{"compound": "second transition state in the aqueous cleavage of the Si-Cl bond of SiH(SiH3)2-Cl (a cluster model of silicon after a halogen's etch) by water", "system": "3 further explicit waters, in pure water, associative path; at this point: Si-Cl breaks and H transfer", "method": "B3LYP-D4/C-PCM", "Si(central)–Cl(leaving) bond length [Å]": 2.708, "imaginary frequency (absolute value) [cm^-1]": 562}